Compound & Case & Functional & Remark & Nuclear quadrupole coupling constant C_Q of ¹⁷O [MHz] \\
\hline
a-InGaO (In:Ga = 1:5) & O atom (bonded to 3 Ga; 3.54 Å from the defect) at an O vacancy (charge +2; the missing O was bonded to 1 In and 2 Ga; nearest metals Ga at 1.7 Å, Ga at 2.3 Å, In at 2.5 Å, Ga at 3.0 Å and Ga at 3.2 Å) & LAK on r2SCAN geometries & such values missed their lab check; a learned potential made the glass & 4.77 \\